Computed values

According to DFT-r2SCAN, O on C's site next to Ti on Si's site in 4H-SiC (space group P63mc) (in its lowest form at each charge) (remark: the spin is unsure; not checked against measurements) has a P$_{min}$ (q = 0), lowest principal value of the elastic dipole tensor P$_{ij}$ (P > 0 for expansion) of 0.6 eV, an intermediate eigenvalue of the elastic dipole tensor in charge state 0 (positive for lattice expansion) of 2.5 eV and a P$_1$ in the 0 charge state (elastic dipole principal values ordered P$_1$ ≥ P$_2$ ≥ P$_3$, positive for dilatation of the crystal) of 22.8 eV.
At the DFT-PBEsol level, interstitial Ni (Ni$_{\mathrm{i}}$) in wurtzite ZnO (lowest-energy state along the hop path) (remark: a rival form or path lies close; the supercell may bias an open shell's anisotropy; not checked against measurements) shows a lowest eigenvalue of the elastic dipole tensor in charge state +2, with the Fermi level at the VBM (positive for lattice expansion) of 7.8 eV, an intermediate principal value of the elastic dipole tensor (positive = expansive) for charge state +2, Fermi level at the VBM of 12.6 eV and a largest principal value of the elastic dipole tensor in charge state +2 with the Fermi level at the VBM (positive for lattice expansion) of 12.6 eV.
At the DFT-r2SCAN level, a defect pair of substitutional Ba on the Hf site and an O vacancy defect (Ba$_{\mathrm{Hf}}$–Vac$_{\mathrm{O}}$) in monoclinic HfO$_2$ (most stable configuration of each charge state) (remark: the supercell may bias an open shell's anisotropy; not checked against measurements) shows a lowest eigenvalue of the elastic dipole tensor in charge state -1, with the Fermi level at the VBM (positive for lattice expansion) of 7.2 eV, an intermediate principal value of the elastic dipole tensor (positive = expansive) for charge state -1, Fermi level at the VBM of 17.2 eV and a largest principal value of the elastic dipole tensor in charge state -1 with the Fermi level at the VBM (positive for lattice expansion) of 23.7 eV.
At the DFT-HSE06 level, a defect pair of substitutional Zn on the Al site and an O vacancy defect (Zn$_{\mathrm{Al}}$–Vac$_{\mathrm{O}}$) in corundum (Al$_2$O$_3$) (most stable configuration of each charge state) (remark: not checked against measurements) shows a lowest eigenvalue of the elastic dipole tensor in charge state +1, with the Fermi level at the VBM (positive for lattice expansion) of 3.8 eV, an intermediate principal value of the elastic dipole tensor (positive = expansive) for charge state +1, Fermi level at the VBM of 9.5 eV and a largest principal value of the elastic dipole tensor in charge state +1 with the Fermi level at the VBM (positive for lattice expansion) of 14.5 eV.
At the DFT-r2SCAN level, a defect pair of substitutional Ge on the Y site and substitutional Si on the Y site (Ge$_{\mathrm{Y}}$–Si$_{\mathrm{Y}}$) in cubic Y$_2$O$_3$ (most stable configuration of each charge state) (remark: not checked against measurements) shows a lowest eigenvalue of the elastic dipole tensor in charge state +2, with the Fermi level at the VBM (positive for lattice expansion) of -28.1 eV, an intermediate principal value of the elastic dipole tensor (positive = expansive) for charge state +2, Fermi level at the VBM of -22.7 eV and a largest principal value of the elastic dipole tensor in charge state +2 with the Fermi level at the VBM (positive for lattice expansion) of -13.8 eV.
According to DFT-PBEsol, interstitial Zn in anatase TiO2 (space group I41/amd) (in the lowest form on its migration path) (remark: not checked against measurements) has a lowest eigenvalue of the elastic dipole tensor in charge state +2, with the Fermi level at the VBM (positive for lattice expansion) of 7.3 eV, an intermediate principal value of the elastic dipole tensor (positive = expansive) for charge state +2, Fermi level at the VBM of 10.0 eV and a largest principal value of the elastic dipole tensor in charge state +2 with the Fermi level at the VBM (positive for lattice expansion) of 16.4 eV.
According to DD-r2SCAN, a defect pair of substitutional Cl on the O site and substitutional Na on the Cu site (Cl$_{\mathrm{O}}$–Na$_{\mathrm{Cu}}$) in cuprite (Cu$_2$O) (most stable configuration of each charge state) (remark: not checked against measurements) has a lowest eigenvalue of the elastic dipole tensor in charge state +1, with the Fermi level at the VBM (positive for lattice expansion) of 19.7 eV, an intermediate principal value of the elastic dipole tensor (positive = expansive) for charge state +1, Fermi level at the VBM of 19.9 eV and a largest principal value of the elastic dipole tensor in charge state +1 with the Fermi level at the VBM (positive for lattice expansion) of 21.4 eV.
According to DFT-r2SCAN, a defect pair of substitutional B on the Be site and substitutional B on the Be site (B$_{\mathrm{Be}}$–B$_{\mathrm{Be}}$) in wurtzite BeO (space group P6$_3$mc, No. 186) (most stable configuration of each charge state) (remark: the pair may not be bound; not checked against measurements) has a lowest eigenvalue of the elastic dipole tensor in charge state +2, with the Fermi level at the VBM (positive for lattice expansion) of -9.0 eV, an intermediate principal value of the elastic dipole tensor (positive = expansive) for charge state +2, Fermi level at the VBM of -8.8 eV and a largest principal value of the elastic dipole tensor in charge state +2 with the Fermi level at the VBM (positive for lattice expansion) of 3.5 eV.
At the DFT-r2SCAN level, a defect pair of substitutional Sc on the Ca site and a Ca vacancy defect (Sc$_{\mathrm{Ca}}$–Vac$_{\mathrm{Ca}}$) in fluorite CaF$_2$ (lowest-energy state along the hop path) (remark: not checked against measurements) shows a lowest eigenvalue of the elastic dipole tensor in charge state -1, with the Fermi level at the VBM (positive for lattice expansion) of -0.6 eV, an intermediate principal value of the elastic dipole tensor (positive = expansive) for charge state -1, Fermi level at the VBM of 1.3 eV and a largest principal value of the elastic dipole tensor in charge state -1 with the Fermi level at the VBM (positive for lattice expansion) of 1.7 eV.
According to DFT-HSE06, Nb on Zr's site next to Sr on Zr's site in monoclinic ZrO2 (space group P21/c) (in its lowest form at each charge) (remark: the supercell may bias an open shell's anisotropy; not checked against measurements) has a lowest eigenvalue of the elastic dipole tensor in charge state -2, with the Fermi level at the VBM (positive for lattice expansion) of 5.9 eV, an intermediate principal value of the elastic dipole tensor (positive = expansive) for charge state -2, Fermi level at the VBM of 14.2 eV and a largest principal value of the elastic dipole tensor in charge state -2 with the Fermi level at the VBM (positive for lattice expansion) of 21.2 eV.
According to DFT-PBEsol, interstitial N (N$_{\mathrm{i}}$) in zinc blende ZnS (lowest-energy state along the hop path) (remark: a rival form or path lies close; not checked against measurements) has a lowest eigenvalue of the elastic dipole tensor in charge state -1, with the Fermi level at the VBM (positive for lattice expansion) of 2.0 eV, an intermediate principal value of the elastic dipole tensor (positive = expansive) for charge state -1, Fermi level at the VBM of 4.3 eV and a largest principal value of the elastic dipole tensor in charge state -1 with the Fermi level at the VBM (positive for lattice expansion) of 9.2 eV.
At the DFT-r2SCAN level, a defect pair of substitutional Al on the Si site and antisite N on the O sublattice (Al$_{\mathrm{Si}}$–N$_{\mathrm{O}}$) in sinoite (Si$_2$N$_2$O) (most stable configuration of each charge state) (remark: the pair may not be bound; not checked against measurements) shows a lowest eigenvalue of the elastic dipole tensor in charge state -2, with the Fermi level at the VBM (positive for lattice expansion) of 6.3 eV, an intermediate principal value of the elastic dipole tensor (positive = expansive) for charge state -2, Fermi level at the VBM of 10.6 eV and a largest principal value of the elastic dipole tensor in charge state -2 with the Fermi level at the VBM (positive for lattice expansion) of 18.1 eV.
At the DFT-r2SCAN level, a defect pair of substitutional O on the As site and substitutional Zn on the Ga site (O$_{\mathrm{As}}$–Zn$_{\mathrm{Ga}}$) in zinc blende GaAs (space group F-43m, No. 216) (most stable configuration of each charge state) shows a P$_{min}$ (q = 0), lowest principal value of the elastic dipole tensor P$_{ij}$ (P > 0 for expansion) of -10.5 eV, an intermediate eigenvalue of the elastic dipole tensor in charge state 0 (positive for lattice expansion) of -10.5 eV and a P$_1$ in the 0 charge state (elastic dipole principal values ordered P$_1$ ≥ P$_2$ ≥ P$_3$, positive for dilatation of the crystal) of -2.1 eV.
At the DFT-HSE06 level, a defect pair of substitutional N on the P site and substitutional Si on the Ga site (N$_{\mathrm{P}}$–Si$_{\mathrm{Ga}}$) in cubic GaP (most stable configuration of each charge state) (remark: not checked against measurements) shows a lowest eigenvalue of the elastic dipole tensor in charge state -1, with the Fermi level at the VBM (positive for lattice expansion) of -20.2 eV, an intermediate principal value of the elastic dipole tensor (positive = expansive) for charge state -1, Fermi level at the VBM of -14.7 eV and a largest principal value of the elastic dipole tensor in charge state -1 with the Fermi level at the VBM (positive for lattice expansion) of 2.3 eV.
At the DD-r2SCAN level, a defect pair of substitutional Be on the Al site and substitutional Ge on the Al site (Be$_{\mathrm{Al}}$–Ge$_{\mathrm{Al}}$) in wurtzite AlN (space group P6$_3$mc, No. 186) (most stable configuration of each charge state) (remark: the pair may not be bound; not checked against measurements) shows a lowest eigenvalue of the elastic dipole tensor in charge state -2, with the Fermi level at the VBM (positive for lattice expansion) of 3.5 eV, an intermediate principal value of the elastic dipole tensor (positive = expansive) for charge state -2, Fermi level at the VBM of 10.0 eV and a largest principal value of the elastic dipole tensor in charge state -2 with the Fermi level at the VBM (positive for lattice expansion) of 10.1 eV.
At the DFT-HSE06 level, Sc on Hf's site next to a vacancy of O in HfZrO4 (space group Pc) (an ordered alloy, in its lowest form at each charge) (remark: the supercell may bias an open shell's anisotropy; not checked against measurements) shows a P$_{min}$ (q = 0), lowest principal value of the elastic dipole tensor P$_{ij}$ (P > 0 for expansion) of -3.8 eV, an intermediate eigenvalue of the elastic dipole tensor in charge state 0 (positive for lattice expansion) of -0.1 eV and a P$_1$ in the 0 charge state (elastic dipole principal values ordered P$_1$ ≥ P$_2$ ≥ P$_3$, positive for dilatation of the crystal) of 1.7 eV.
At the HSEsol level, a defect pair of substitutional Hf on the Al site and a La vacancy defect (Hf$_{\mathrm{Al}}$–Vac$_{\mathrm{La}}$) in rhombohedral LaAlO$_3$ (space group R-3c, No. 167) (most stable configuration of each charge state) (remark: rough, as the host's stress is far from linear; not checked against measurements) shows a lowest eigenvalue of the elastic dipole tensor in charge state -2, with the Fermi level at the VBM (positive for lattice expansion) of 12.6 eV, an intermediate principal value of the elastic dipole tensor (positive = expansive) for charge state -2, Fermi level at the VBM of 20.3 eV and a largest principal value of the elastic dipole tensor in charge state -2 with the Fermi level at the VBM (positive for lattice expansion) of 21.7 eV.
At the DD-r2SCAN level, a defect pair of substitutional Ca on the Ga site and substitutional Mn on the Ga site (Ca$_{\mathrm{Ga}}$–Mn$_{\mathrm{Ga}}$) in wurtzite GaN (most stable configuration of each charge state) (remark: not checked against measurements) shows a lowest eigenvalue of the elastic dipole tensor in charge state +1, with the Fermi level at the VBM (positive for lattice expansion) of 7.7 eV, an intermediate principal value of the elastic dipole tensor (positive = expansive) for charge state +1, Fermi level at the VBM of 13.3 eV and a largest principal value of the elastic dipole tensor in charge state +1 with the Fermi level at the VBM (positive for lattice expansion) of 15.6 eV.
At the DFT-r2SCAN level, a defect pair of substitutional S on the N site and interstitial H (S$_{\mathrm{N}}$–H$_{\mathrm{i}}$) in c-BN (most stable configuration of each charge state) (remark: not checked against measurements) shows a P$_{min}$ (q = 0), lowest principal value of the elastic dipole tensor P$_{ij}$ (P > 0 for expansion) of 31.9 eV, an intermediate eigenvalue of the elastic dipole tensor in charge state 0 (positive for lattice expansion) of 31.9 eV and a P$_1$ in the 0 charge state (elastic dipole principal values ordered P$_1$ ≥ P$_2$ ≥ P$_3$, positive for dilatation of the crystal) of 32.2 eV.
At the DD-r2SCAN level, a defect pair of In on a lattice site and Zn on a lattice site (In$_{\mathrm{Si}}$–Zn$_{\mathrm{Si}}$) in diamond cubic Si (space group Fd-3m, No. 227) (most stable configuration of each charge state) shows a lowest eigenvalue of the elastic dipole tensor in charge state -1, with the Fermi level at the VBM (positive for lattice expansion) of -2.3 eV, an intermediate principal value of the elastic dipole tensor (positive = expansive) for charge state -1, Fermi level at the VBM of 13.3 eV and a largest principal value of the elastic dipole tensor in charge state -1 with the Fermi level at the VBM (positive for lattice expansion) of 13.3 eV.
At the DFT-r2SCAN level, a defect pair of substitutional N on the O site and substitutional Zr on the Si site (N$_{\mathrm{O}}$–Zr$_{\mathrm{Si}}$) in alpha-quartz SiO$_2$ (space group P3$_2$21, No. 154) (most stable configuration of each charge state) (remark: depends on the cell's size; not checked against measurements) shows a lowest eigenvalue of the elastic dipole tensor in charge state +1, with the Fermi level at the VBM (positive for lattice expansion) of -15.1 eV, an intermediate principal value of the elastic dipole tensor (positive = expansive) for charge state +1, Fermi level at the VBM of 6.3 eV and a largest principal value of the elastic dipole tensor in charge state +1 with the Fermi level at the VBM (positive for lattice expansion) of 16.1 eV.
According to DFT-r2SCAN, a defect pair of substitutional C on the N site and antisite Si on the N sublattice (C$_{\mathrm{N}}$–Si$_{\mathrm{N}}$) in beta-Si$_3$N$_4$ (space group P6$_3$/m, No. 176) (most stable configuration of each charge state) (remark: not checked against measurements) has a P$_{min}$ (q = 0), lowest principal value of the elastic dipole tensor P$_{ij}$ (P > 0 for expansion) of 8.0 eV, an intermediate eigenvalue of the elastic dipole tensor in charge state 0 (positive for lattice expansion) of 38.8 eV and a P$_1$ in the 0 charge state (elastic dipole principal values ordered P$_1$ ≥ P$_2$ ≥ P$_3$, positive for dilatation of the crystal) of 38.8 eV.
According to DFT-HSE06, interstitial Au (Au$_{\mathrm{i}}$) in HfSiO$_4$ (space group I4$_1$/amd, No. 141) (lowest-energy state along the hop path) (remark: a rival form or path lies close; not checked against measurements) has a lowest eigenvalue of the elastic dipole tensor in charge state -1, with the Fermi level at the VBM (positive for lattice expansion) of 17.2 eV, an intermediate principal value of the elastic dipole tensor (positive = expansive) for charge state -1, Fermi level at the VBM of 22.5 eV and a largest principal value of the elastic dipole tensor in charge state -1 with the Fermi level at the VBM (positive for lattice expansion) of 26.3 eV.
According to DD-r2SCAN, a defect pair of substitutional Mg on the In site and antisite P on the In sublattice (Mg$_{\mathrm{In}}$–P$_{\mathrm{In}}$) in zinc blende InP (most stable configuration of each charge state) has a P$_{min}$ (q = 0), lowest principal value of the elastic dipole tensor P$_{ij}$ (P > 0 for expansion) of -9.4 eV, an intermediate eigenvalue of the elastic dipole tensor in charge state 0 (positive for lattice expansion) of -8.2 eV and a P$_1$ in the 0 charge state (elastic dipole principal values ordered P$_1$ ≥ P$_2$ ≥ P$_3$, positive for dilatation of the crystal) of -0.5 eV.